Computed values

HSE06-D3(BJ)//r²SCAN+rVV10 gives the etch step (*CH2)(*O)2SiF + HF(g) + H2O(g) → (*O)2SiF2 + *CH3 + H2O(g) (HF breaking the Si-C back bond, with H2O as the proton's relay; CH2 in place of one of the site's O neighbours) on α-cristobalite SiO2(101) with 4.9 single silanols per nm² (1.63 nm² cell) (remark: not checked against measurements) a co-adsorption energy of both molecules before reaction (negative if bound) of -1.25 eV, a reaction energy (from the separated reactants to the separated products) of -0.36 eV, a reaction energy (from the separated reactants to the separated products, at the best site found) of -0.44 eV, a reaction energy (from the separated reactants to the adsorbed products, before desorption) of -0.89 eV and a desorption energy of the gaseous product of 0.53 eV.